Simulation summary

At the PBEsol on r2SCAN+rVV10 geometries level, a free-standing (101) film of 8 cation layers cut from non-polar orthorhombic (Pbcn) Hf0.5Zr0.5O2 (indexed on a 4.9 × 5.7 × 5.2 Å cell, Hf and Zr in alternate planes, with 3 H2O taken up on each face per 41 Å² cell) (remark: the same calculation in r2SCAN+rVV10 missed its lab check) shows a surface energy γ (mean of both faces, relative to the crystal and free H2O at 0 K) of -0.15 J/m2.
According to r2SCAN+rVV10, a free-standing (100) film of 8 cation layers cut from polar orthorhombic (Pmn21) HfO2 (indexed on a 3.4 × 5.1 × 3.8 Å cell, with 2 H2O taken up on each face per 39 Å² cell) (remark: this method missed its lab check) has a surface energy γ (mean of both faces, relative to the crystal and free H2O at 0 K) of 0.43 J/m2 and an integral adsorption energy per H<sub>2</sub>O, starting from the uncovered film (negative for exothermic uptake) of -2.145 eV.